Calculated properties

[B3LYP-D4/C-PCM] Ti-O hydrolysis step in acidic wet etching of TiO2 (modeled by the Ti(OH)3-OTi(OH)3 cluster) with aqueous H3O⁺, hydrolytic pathway, 1 M etchant, 6 added explicit waters (remark: this method missed its lab check; the metal has fewer neighbors than in many solids, so may react far more easily than its film; the metal may hold too few waters; ωB97M-V's barriers on metals are below measured ones; forms with a further bridge, which can be much lower, were left out): rise in G at 25 °C evaluated between the same two points as the ωB97M-V barrier = 33.0 kJ/mol
[B3LYP-D4/C-PCM] cleavage of Si-O in Si(OH)3-OC2H5 (cluster model for deposited SiO2) by anionic OH⁻, in water, 3 additional explicit H₂O, etchant at 1 mol L⁻¹, associative reaction path (remark: this method missed its lab check): rise in G at 25 °C evaluated between the same two points as the ωB97M-V barrier = 64.5 kJ/mol
[B3LYP-D4/C-PCM] SiH-Si bond at a vertex of a ten-atom silicon cage with H caps, as on Si(111), under aqueous H2O2/HCl oxidation, 3 extra explicit H2O, preassociated etchant at 1 mol/L, concerted oxidation (remark: this method missed its lab check): rise in G at 25 °C evaluated between the same two points as the ωB97M-V barrier = 130.8 kJ/mol
[B3LYP-D4/C-PCM] wet chemical oxidation of the Al-As bond in AlAs (cluster model Al(OH)2(H2O)-AsH2) by aqueous H2O2, stepwise oxidation mechanism, 3 additional explicit waters, etchant concentration 1 mol/L (remark: this method missed its lab check; the metal has fewer neighbors than in many solids, so may react far more easily than its film; the metal may hold too few waters; ωB97M-V's barriers on metals are below measured ones): rise in G at 25 °C evaluated between the same two points as the ωB97M-V barrier = 44.4 kJ/mol
[B3LYP-D4/C-PCM] SiGe cluster model SiH(GeH3)2-H undergoing Si-H oxidation by H2SO5 in water, 3 extra explicit H2O, preassociated etchant at 1 mol/L, concerted oxidation (remark: this method missed its lab check; B3LYP-D4 and ωB97M-V disagree, so the saddle may be misplaced): rise in G at 25 °C evaluated between the same two points as the ωB97M-V barrier = 97.9 kJ/mol
[B3LYP-D4/C-PCM] aqueous cleavage of the Si-O bond of Si(CH=CH2)(CH3)2-OSiH3 (a cluster model of a silylated oxide or low-k film) by acid hydrolysis with H3O⁺, explicit solvation by 3 extra waters, 1 molar etchant, direct channel, not via an adduct (remark: this method missed its lab check; probably too high, as the hydronium must stay beside the bond): rise in G at 25 °C evaluated between the same two points as the ωB97M-V barrier = 97.8 kJ/mol
[B3LYP-D4/C-PCM] the aqueous cleavage of the Si-N bond of Si(OPO(OH)2)(OH)2-NHSiH3 (a cluster model of nitride in phosphoric acid) by OH⁻ with N(CH3)4⁺, 3 further explicit waters, etchant at 1 mol/L, its parts already together, associative path (remark: this method missed its lab check; ωB97M-V's Si-N barriers are far below those from measured etch rates): rise in G at 25 °C evaluated between the same two points as the ωB97M-V barrier = 69.1 kJ/mol
[B3LYP-D4/C-PCM] aqueous wet-etch step in which two HF together break the Si-N bond of the SiCN model Si(CH2SiH3)(OH)2-NHSiH3, microsolvated by 3 additional H2O, c(preassociated etchant) = 1 mol/L, associative path (remark: this method missed its lab check; ωB97M-V's Si-N barriers are far below those from measured etch rates): rise in G at 25 °C evaluated between the same two points as the ωB97M-V barrier = 40.6 kJ/mol
[B3LYP-D4/C-PCM] the aqueous cleavage of the Si-H bond of SiH2(SiH3)-H (a cluster model of silicon) by NH2O⁻, 3 further explicit waters, etchant at 1 mol/L, associative path (remark: this method missed its lab check): rise in G at 25 °C evaluated between the same two points as the ωB97M-V barrier = 77.4 kJ/mol
[B3LYP-D4/C-PCM] aqueous cleavage of the Si-O bond of Si(OH)2-O in the ring Si(OH)2O(SiH2O)2 (a cluster model of strained SiO2) by two HF, microsolvated by 3 additional H2O, c(preassociated etchant) = 1 mol/L, associative path (remark: this method missed its lab check): rise in G at 25 °C evaluated between the same two points as the ωB97M-V barrier = 50.4 kJ/mol
[B3LYP-D4/C-PCM] Ge–Si bond cleavage in Ge(SiH3)(OH)2-SiH3 (a cluster model of SiGe) by OH⁻ in aqueous solution, 2 additional explicit H₂O, etchant at 1 mol L⁻¹, associative reaction path (remark: this method missed its lab check; ωB97M-V's barriers for Ge and SiGe are far above those from measured etch rates): rise in G at 25 °C evaluated between the same two points as the ωB97M-V barrier = 71.4 kJ/mol